{"formula": "Sc2GaAl2N5", "sg": "R3m, no. 160", "xc": "PBEsol", "static k value": 37.5}
{"formula": "BaRuCdH6", "sg": "Cm, no. 8", "xc": "PBEsol", "remark": "doubtful", "static k value": 18.7}
{"formula": "Na2GeSeTe", "sg": "P21/m, no. 11", "xc": "PBEsol", "remark": "doubtful", "static k value": 20.6}
{"formula": "NaICl2", "sg": "C2/c, no. 15", "xc": "r2SCAN", "static k value": 10.0}
{"formula": "LiCuAl2S4", "sg": "I-4", "xc": "r2SCAN", "static k value": 7.1}
{"formula": "Mg2LiGaS4", "sg": "I-42m, no. 121", "xc": "PBEsol", "static k value": 7.2}
{"formula": "GaAlP2", "sg": "Cm, no. 8", "xc": "PBEsol", "static k value": 11.5}
{"formula": "KTlH2F4", "sg": "I422, no. 97", "xc": "r2SCAN", "static k value": 13.2}
{"formula": "BaGeAs2O8", "sg": "C2/m, no. 12", "xc": "PBEsol", "static k value": 12.2}
{"formula": "Ca5Mg3Si4", "sg": "P-43m, no. 215", "xc": "PBEsol", "remark": "doubtful", "static k value": 18.7}
{"formula": "Al4GeO8", "sg": "C2/m, no. 12", "case": "uniaxial strain ∥ [100]: +2%, transverse dimensions constant", "xc": "PBEsol", "static k value": 9.0}
{"formula": "CdB2PbO6", "sg": "R-3, no. 148", "case": "under biaxial strain of +2.4% in the (10-10) plane, other dimensions fixed", "xc": "PBEsol", "static k value": 12.9}
{"formula": "Ga2Al3P5", "sg": "R3m, no. 160", "xc": "PBEsol", "static k value": 11.3}
{"formula": "FrICl2", "sg": "R-3m, no. 166", "xc": "r2SCAN", "static k value": 7.3}
{"formula": "GaAl4P5", "sg": "I-4m2, no. 119", "case": "in the unit cell of GaAl4As5", "xc": "PBEsol", "static k value": 12.0}
{"formula": "B5N2P2As", "sg": "Imm2", "xc": "PBEsol", "remark": "doubtful", "static k value": 11.8}